DFT results

When SiH2CH3 on NiSi(111) (Ni/Si termination) precovered by N,N′-dimethylacetamidinate at 1.9 per nm² (1.54 nm² cell, Me-amd: N,N'-dimethylacetamidinate) is calculated with rev-vdW-DF2 (remark: the layer rearranges into a higher form than its reference, and a lower one may exist; the search may have missed a lower arrangement of the layer), the net Bader charge on the adsorbate is -0.08 e, the work function change on adsorption is -0.36 eV and the highest harmonic wavenumber of the adsorbate is 3002 cm-1.
We ran ωB97X-D3(BJ) on the product complex of the gas-phase ligand exchange MoH(O)2F + SiH4 → MoH2(O)2 + SiH3F (singlet) and found that its Mo-F distance (bond that the reaction breaks) is 2.42 Å, its Mo-F Mayer bond order (bond that the reaction breaks) is 0.14, its Si-H distance (bond that the reaction breaks) is 2.82 Å, its Si-H Mayer bond order (bond that the reaction breaks) is 0.00, its Mo-H distance (bond that the reaction forms) is 1.72 Å and its Mo-H Mayer bond order (bond that the reaction forms) is 0.92.
When polar orthorhombic (Pca21) HfO2 with Pr on 18.8% of the cation sites and compensating vacancies on 4.69% of the O sites (stress-free, one quasi-random Hf26Pr6O61 cell, single domain, axis 1 the long one and 3 along the polarization as counted from fluorite) is calculated with HSE06 (remark: not checked against measurements; the polar phase is strongly distorted), the piezoelectric constant e33 is -0.77 C/m², the piezoelectric constant e31 is -1.22 C/m², the piezoelectric constant e32 is -0.63 C/m², the piezoelectric constant e15 is 0.02 C/m² and the piezoelectric constant e24 is 0.32 C/m².
When Ga-site Ta in Ga3AlP4 in P-43m (chemically ordered alloy) is calculated with DD-RSH-CAM, the highest stable charge is 2 e.
We ran TASK on O_i near the SiO2/Al0.25Ga0.75N interfaces (polar faces of Al0.25Ga0.75N) (0.5 Å into the amorphous SiO2 from interface 2, the N face, (000-1), of Al0.25Ga0.75N against SiO2, bonded to 1 Ga + 1 Si at charge +2, bonded to 1 Ga + 1 Si at charge -2) (remark: one site in one model; shallow levels aren't counted; includes a wider rearrangement of the stack; the defect moves or rebonds away from this site; its depth differs with its charge) and found that its stable charge with the Fermi level at the VBM of Al0.25Ga0.75N is 2 e and its stable charge with the Fermi level at the CBM of Al0.25Ga0.75N is -2 e.
When a defect pair of Zn-site Cu and the Li interstitial in ZnO (charge 0, Cs symmetry, local vibrational mode: the 3rd highest of 7) is calculated with r2SCAN (remark: its lab check passed, but had no case like this), the isotope shift of the harmonic wavenumber (⁶Li in place of ⁷Li at the defect's Li) is 13.4 cm-1 and the isotope shift of the harmonic wavenumber (¹⁸O in place of ¹⁶O at an O 2.13 Å from the defect's Li) is -15.0 cm-1.
We ran ωB97M(2) with measured sublimation enthalpies and rev-vdW-DF2's formation energy of the solid on the reaction 2 Ni(iPr-amd)2(g) + SiCl4(g) + 8 H2(g) → Ni2Si(s) + 4 CH3CH(CH3)NCHCH3(g) + 4 CH3CHCH2(g) + 4 HCl(g) + 4 NH3(g) (iPr-amd: N,N'-diisopropylacetamidinate) (remark: the same calculation in ωB97M-V missed its lab check) and found that its reaction enthalpy at 298 K is 1.18 eV.
We ran r2SCAN ΔSCF on HSE06 geometries on a Si atom (bonded to 3 O at 1.58 to 1.62 Å and 1 F at 1.70 Å; bonded to the added F; 0.2 Å into the amorphous Al2O3 from the interface) at an O vacancy with added 2 F (charge 0; 0.2 Å into the amorphous Al2O3 from the interface) in a stack of a-Al2O3/a-SiO2 stack (remark: atoms' shifts narrowly missed their lab check; one small model of the interface; the frozen core made Si's shifts 12% too large in test molecules; includes this model's interface dipole) and found that its core-level Si 2p binding-energy shift (relative to the mean line inside the amorphous SiO2 without the defect) is 0.50 eV.
When dissociation of adsorbed SiH2Cl2 into SiH2Cl* and Cl* on the Co/Si-terminated (100) surface of CoSi at an EtCp precoverage of 1.9 nm⁻² (A = 1.56 nm²) is calculated with rev-vdW-DF2 (remark: the barrier may be too high, as the path starts above the reactants' lowest state), the Si-Cl distance in the transition state (breaking bond) is 2.80 Å, the magnitude of the transition state's imaginary frequency (rigid slab) is 24 cm-1, the net Bader charge on the adsorbate in the transition state is -0.54 e and the zero-point correction to the forward barrier is -0.02 eV.
When perovskite BaTiO3 with 4 Y for Ba and 4 Al for Ti in 8 formula units (one quasi-random cell, stress-free, space group P1, pseudocubic axes a ≤ b ≤ c) is calculated with r2SCAN+rVV10 (remark: not checked against measurements), the lattice constant a is 3.837 Å, the lattice constant b is 3.841 Å, the lattice constant c is 3.896 Å, the volume per formula unit is 57.42 Å³ and the largest deviation of a cell angle from 90° is 0.1 degrees.
When a shorted FeCAP made of (111)-oriented Pca21 HfO2 and Ru(0001) electrodes (6 cation planes thick, hcp Ru strained to fit the film, abrupt single-domain model, polarization counted from cubic fluorite, with 1/2 O added for each outermost cation at its top interface) is calculated with RPBE on r2SCAN+rVV10 geometries (remark: not checked against measurements), the difference between the polarities in the two interfaces' mean electron barrier (polarized up minus down) is 0.00 eV and the energy difference between the polarities (polarized up minus down) is -0.48 J/m².
When a defect pair of O-site Cl and Zr-site Sr in monoclinic ZrO2 (most favourable atomic arrangement for each defect charge) is calculated with DD-r2SCAN (remark: the supercell may bias an open shell's anisotropy; unreliable, as a carrier is only weakly bound; not checked against measurements), the slope of the formation energy with tensile biaxial strain in the (001) plane (charge -2, Fermi level at the valence band top) is -535 meV/% and the slope of the formation energy with tensile strain under uniaxial stress along [100] (charge -2, Fermi level at the valence band top) is -163 meV/%.
When a defect pair of C-site P and Si-site Ti in 4H-SiC in P6_3mc (4H polytype, charge 0, spin 1/2, on the quasi-cubic site of C and the quasi-cubic site of Si, about Cs symmetry, nucleus: Ti with 4 C at 1.97 to 2.40 Å, 1 P at 2.36 Å and 1 Si at 2.63 Å, part of the defect and with the most spin) is calculated with PBEsol on HSE06 geometries (remark: not checked against measurements; not fully relaxed), the quadrupole coupling eQVzz/h of ⁴⁷Ti is -16.1 MHz.
We ran HSE06 on r2SCAN geometries on an O atom (bonded to 2 In and 1 Zn; 1.79 Å from the defect) at interstitial H (charge -1; as a hydroxyl; nearest metals Zn at 2.1 Å, Zn at 2.4 Å, In at 2.7 Å, In at 2.8 Å and In at 2.9 Å) in amorphous InZnO_x (In/Zn = 2/1) (remark: such values missed their lab check; a learned potential made the glass; it may ionize in a larger cell; metals trap two of the electrons, and in HSE06 such forms are almost never as stable as charge +1) and found that its quadrupole coupling C_Q of ¹⁷O is -3.00 MHz.
We ran HSE06 on H_i in the amorphous HfO2 plus amorphous SiO2 stack between TiN(001) electrodes, with an excess O areal density of 1.7 nm⁻² (8.5 Å from the electrode's outer plane at interface 1 (with the amorphous HfO2) and 3.7 Å from the boundary between the oxides, in the amorphous HfO2, 8.6×10¹³ per cm²) (remark: one site in one model) and found that its charge state at the electrode's Fermi level is -1 e, its number of Bader electrons that the electrode gains from the defect is -0.41, its length of the H atom's shortest bond, to Hf is 1.880 Å and its Bader charge of the H atom is -0.53 e.
When B-site Zn in BN in F-43m (total spin moment of 1 μB in the 0 charge state and 0 μB in the -1 charge state) is calculated with HISS (remark: such values missed their lab check), the relaxation energy (charge 0, from the geometry of charge -1) is 0.44 eV, the Huang Rhys factor (charge 0, from the geometry of charge -1) is 4.3, the effective phonon energy (charge 0, along the 0/-1 configuration coordinate) is 87 meV, the relaxation energy (charge -1, from the geometry of charge 0) is 0.52 eV, the Huang Rhys factor (charge -1, from the geometry of charge 0) is 4.6 and the effective phonon energy (charge -1, along the 0/-1 configuration coordinate) is 98 meV.
We ran r2SCAN on an In atom (bonded to 5 O; 3.22 Å from the defect) at an O vacancy (charge +2; the missing O was bonded to 4 In; nearest metals In at 2.3 Å, In at 2.5 Å, In at 2.6 Å, In at 2.9 Å and In at 3.2 Å) in amorphous InGaZnO_x (In/Ga/Zn molar ratio 3/2/1) (remark: not checked against measurements; a learned potential made the glass; without the cell's charged background, about 0.2 eV higher per unit of positive charge; with the core hole its sign may differ) and found that its initial-state In 1s binding-energy shift (relative to its element's mean in the defect-free film) is -0.06 eV and its initial-state In 1s binding-energy shift (relative to the same atom without the defect) is 0.07 eV.
When a single additional Pd atom in TiC in Fm-3m (in a C site, the original C pushed off it) is calculated with r2SCAN, the Bader charge of Pd is -0.58 e, the magnetic moment of Pd is 0 μB, the relaxation volume is 21.0 Å³, the shortest Pd-C distance is 2.09 Å and the shortest Pd-Ti distance is 2.36 Å.
When the reaction CF3* → CF2* + F* on Rh(100) is calculated with harmonic transition-state theory on optB88-vdW//rev-vdW-DF2 (remark: the same calculation in rev-vdW-DF2 missed its lab check on barriers), the log10 of the forward rate constant in s⁻¹ (200 °C) is 9.7, the log10 of the forward rate constant in s⁻¹ (300 °C) is 10.3, the log10 of the forward rate constant in s⁻¹ (400 °C) is 10.7 and the log10 of the backward rate constant in s⁻¹ (300 °C, per site at unit coverages) is 5.2.
We ran optB88-vdW//rev-vdW-DF2 on the dissociation of adsorbed CH3NC(CH3)NCH2 into adsorbed CH3NC(CH3)NCH and H on Cu(111) (remark: not checked against measurements) and found that its reaction energy (each species adsorbed separately) is 0.60 eV.
We ran r2SCAN+rVV10 on the reaction Ge-O + CH3OH → Ge-OCH3 + H-O of one molecule with one Ge-O bond in amorphous GeO2 (at one 1.77 Å bond picked for a low product, with the attacked Ge bonded to 4 O, and the leaving O to 2 Ge at an angle of 111° to the bond) (remark: a learned potential made the glass; other bonds change too) and found that its zero-point correction to the energy of the molecule beside the bond before it reacts (relative to the free gas and the empty glass) is 0.08 eV.
When one Ag adatom at the A step of Ir(111), the step with a square microfacet is calculated with transition-state theory on r2SCAN+rVV10 (remark: this method missed its lab check on barriers), the rate per path of hopping along the step's foot (25 °C) is 1.5e+06 s⁻¹, the rate per path of hopping along the step's foot (100 °C) is 2.8e+07 s⁻¹, the rate per path of hopping along the step's foot (250 °C) is 7.9e+08 s⁻¹ and the rate per path of hopping along the step's foot (400 °C) is 5e+09 s⁻¹.
When Al-site Mo in α-Al2O3 in R-3c (charge +1, spin 1, about C1 symmetry, nucleus: O with 3 Al at 1.85 to 2.01 Å and 1 Mo at 1.99 Å, 1.99 Å from the atom with the most spin) is calculated with HSE06, the principal ¹⁷O hyperfine value (smallest in size) is -3.39 MHz, the principal ¹⁷O hyperfine value (middle in size) is -4.11 MHz, the principal ¹⁷O hyperfine value (largest in size) is 6.08 MHz and the core-polarization part of the isotropic ¹⁷O hyperfine coupling is 3.79 MHz.
We ran optB88-vdW on rev-vdW-DF2 geometries on an ordered monolayer of the amine C18H39N (R-NH2 → RNH2*, R = octadecyl) on clean RuAl(110) surface (coverage 3.99 molecules nm⁻², 1 per surface cell) (remark: this kind of calculation missed its lab check; r2SCAN+rVV10's magnetism here may be an artefact; such changes were mostly too negative; noisy by about 0.05 eV) and found that its change in work function on coating is -2.59 eV.
When Sr/Nb co-substituted Pca2₁ HfO2 (Sr on 3.12% of cation sites, Nb on 6.25% of cation sites) (0 GPa, Hf29Nb2SrO64 quasirandom supercell, single configuration, single domain, 1-axis on the long axis, 3-axis on the polarization vector as defined from cubic fluorite) is calculated with PBEsol (remark: not checked against measurements), the elastic constant C11 is 369 GPa, the elastic constant C22 is 383 GPa, the elastic constant C33 is 370 GPa, the elastic constant C23 is 128 GPa, the elastic constant C13 is 113 GPa and the elastic constant C12 is 146 GPa.
We ran r2SCAN+rVV10 on layered hexagonal (held flat) AlN with C on 4.17% of the anion sites and O on 4.17% of the anion sites (stress-free, Al48C2N44O2 cell) and found that its volume per cation site is 19.51 Å³ and its c/a ratio is 1.263.
We ran RPBE on r2SCAN+rVV10 geometries on a slab of Pca2_1 Hf0.5Zr0.5O2(111) in contact on both sides with the (111) surface of short-circuited rhodium electrodes (6 cation planes thick, ordered alloy, fcc Rh strained to fit the film, abrupt single-domain model, polarization counted from cubic fluorite, with 1/2 O removed and 1/2 N added for each outermost cation at its top interface, polarized toward the top interface) (remark: not checked against measurements) and found that its shift of the top interface's electron barrier from the stoichiometric interface's is -0.39 eV.
When an O atom (bonded to 4 In; 3.74 Å from the defect) at an O vacancy with one H 2.6 Å away (charge -1; as H on metal; the missing O was bonded to 3 In; the metals nearest to the vacant site are In at 1.6 Å, In at 2.2 Å, In at 2.5 Å, In at 2.8 Å and Ga at 3.0 Å) in amorphous InGaO_x (In/Ga = 3/1) is calculated with r2SCAN (remark: such values missed their lab check; a learned potential made the glass; it may ionize in a larger cell; metals trap two of the electrons, and in HSE06 such forms are almost never as stable as charge +1), the quadrupole coupling C_Q of ¹⁷O is 2.45 MHz and the field-gradient asymmetry η is 0.12.
When Pt/Ru(0001) (single adatom, 3% biaxial compression) is calculated with transition-state theory on PBEsol with r2SCAN+rVV10's prefactor (remark: not checked against measurements), the rate per path of hopping in the easiest direction (25 °C) is 4.4e+08 s⁻¹, the rate per path of hopping in the easiest direction (100 °C) is 2.3e+09 s⁻¹, the rate per path of hopping in the easiest direction (250 °C) is 1.5e+10 s⁻¹ and the rate per path of hopping in the easiest direction (400 °C) is 4.2e+10 s⁻¹.
When InAlP2 (P-4m2) with Mg on 12.5% of the Al sites (1.4×10²¹ cm⁻³) (ordered alloy, periodic array of neutral dopants, at the undoped r2SCAN lattice, no spin-orbit coupling) is calculated with r2SCAN (remark: not checked against measurements), the energy of the conduction valley at 0.21 of the way from Γ to Z relative to the band edge (undoped host) is 0.133 eV, the change on doping in the energy of the conduction valley at 0.21 of the way from Γ to Z relative to the band edge is 0.013 eV, the energy of the conduction valley at R relative to the band edge (undoped host) is 0.264 eV and the change on doping in the energy of the conduction valley at R relative to the band edge is -0.027 eV.
We ran r2SCAN molecular dynamics on the recoil ejection of Mg from the surface of initially bare MgO(100), then modified (O replaced by 2 Cl: 2.8 per nm²) (kick along the outward normal to the Mg atom, which has 1 Mg-O and 3 Mg-Cl bonds to the surface and lies 0.40 Å below the highest atom, 1.41 nm² cell at 0 K) (remark: not checked against measurements; from the kinematics of one elastic head-on hit from behind, so not a sputtering threshold) and found that its minimum He ion energy to give the threshold recoil is 21.8 eV, its minimum Ne ion energy to give the threshold recoil is 10.7 eV, its minimum Ar ion energy to give the threshold recoil is 11.3 eV, its minimum Kr ion energy to give the threshold recoil is 15.2 eV, its minimum Xe ion energy to give the threshold recoil is 20.1 eV and its minimum electron energy to give the threshold recoil is 106 keV.
When the reaction Ti(HCOO)* + F* + HCOOH(g) → Ti(HCOO)2* + HF(g) at a top Ti atom (originally bonded to 4 O and 2 F) on fluorinated anatase TiO2(101) surface bearing 10.3 F per nm² (cell area 1.16 nm²) is calculated with ωB97M-V//r2SCAN+rVV10 (remark: not checked against measurements), the reaction energy of the ligand's uptake is 0.35 eV.